DFT results

Calculations on BaPt4P6 (R-3) with r2SCAN yield a ΔH_f of -0.9 eV atom⁻¹. With r2SCAN, we obtain for Ti13Sn8N7 (R3m) an average volume per atom of 15 A^3/atom. With HSE06 with spin-orbit coupling, we obtain for CaCu2SiSe4 (I-42m) a minimum direct gap minus fundamental gap from HSE06 with spin-orbit coupling of 0.16 eV and an E_g(HSE06) − E_g(HSE06+SOC) of 0.00 eV. With the study of a defect (r2SCAN, against HSE06's band edges), we obtain for the Zn_{Al} defect in CuAlI4 (I-4) an E_form (mid-gap Fermi level, growth conditions favoring the defect) of 0.13 eV. Calculations on La3Pd2Ga (Cmcm) with r2SCAN yield a density of 7.34 g/cm^3, a formation energy with respect to competing phases of 11 meV/atom, a cohesive energy of 4.59 eV atom⁻¹ and a density of states at the Fermi level of 0.75 per eV per atom. Calculations on Au2InBi2(21-30) (P63/mmc) with r2SCAN+rVV10 yield a vacuum work function of 4.2 eV. Calculations on KSc2O2N(0001) (P-3m1) with r2SCAN+rVV10 yield an E_surf of 1.0 J m-2. Calculations on VW(111) (Fd-3m) with PBEsol yield a vacuum work function of 4.0 eV. Calculations on Sr2Ca3Si2N6 (C2/m) with an estimate of Ce³⁺'s light (r2SCAN+U ΔSCF and a learned potential's force constants, scaled to measurement) (remark: in a strongly distorted host) yield an est. Ce(III) 5d-to-4f transition energy in emission of 1.64 eV. Calculations on YHfTaB6(10-10) (P-6m2) with r2SCAN yield an E_surf of 2.8 J m-2. With r2SCAN, we obtain for Sr4In2N (I41/amd) a ΔH_f of -0.6 eV atom⁻¹. With r2SCAN+rVV10, we obtain for YInTe2(0001) (R-3m) a VBM depth below vacuum of 3.9 eV. Calculations on Pb3Zr2TiO12 (P2/c) with r2SCAN+rVV10 yield a G of 61 GPa and a modulus of elasticity in tension of 160 GPa. With r2SCAN, we obtain for the O_{i} defect in Nb5GaAs2 (I4/mcm) a ΔM_tot of the cell on adding one O atom of 0.00 μB. With r2SCAN, we obtain for LaY2Ni2CuSi5Se (Pmmn) a bulk modulus B_0 of 99 GPa. Calculations on Ba5Ru2O10 (P63/mmc) with r2SCAN yield a ΔH_f of -2.3 eV atom⁻¹. With r2SCAN+rVV10, we obtain for Ac4Pd2ThTe8 (I-4) a net magnetization of 0.0 μB per atom. With r2SCAN, we obtain for TiNi14Si (P4/mmm) a density of 8.68 g/cm^3, a formation energy with respect to competing phases of 49 meV/atom, a cohesive energy of 4.83 eV atom⁻¹ and a density of states at the Fermi level of 1.23 per eV per atom. With r2SCAN, we obtain for Li6InN3 (P-1) a formation energy with respect to competing phases of 29 meV/atom. Calculations on BeSi3As2 (Cmc21) with r2SCAN yield a formation energy with respect to competing phases of 21 meV/atom. With r2SCAN+rVV10, we obtain for Li2CaOS (P63/mmc) a density of 2.20 g/cm^3, a formation energy with respect to competing phases of 41 meV/atom and a cohesive energy of 4.45 eV atom⁻¹. Calculations on VMo2Si6 (C222) with OFR2 yield a net magnetization of 0.0 μB per atom. With r2SCAN+rVV10, we obtain for PbPtSnO6 (P42nm) a ΔH_f of -1.2 eV atom⁻¹. Calculations on PdPt3Sn4S4 (P-1) with r2SCAN+rVV10 yield an average volume per atom of 20 A^3/atom.